r2SCAN+rVV10 gives C10H6F4O4 [P21/c] an electrons per atom (filled shells, C 2p) of 2.4, a band centre from the valence band top (filled shells, C 2p) of -5.49 eV, an electrons per atom (filled shells, H 1s) of 0.7, a band centre from the valence band top (filled shells, H 1s) of -4.84 eV, an electrons per atom (filled shells, O 2p) of 4.3 and a band centre from the valence band top (filled shells, O 2p) of -3.64 eV.
r²SCAN gives Fe6Co2N [I4/mmm, tetragonal] an electrons per atom (filled shells, Fe 3d) of 6.6, a band centre from the Fermi level (filled shells, Fe 3d) of -3.11 eV, an electrons per atom (filled shells, Co 3d) of 7.7, a band centre from the Fermi level (filled shells, Co 3d) of -2.83 eV, an electrons per atom (filled shells, N 2p) of 4.4 and a band centre from the Fermi level (filled shells, N 2p) of -6.72 eV.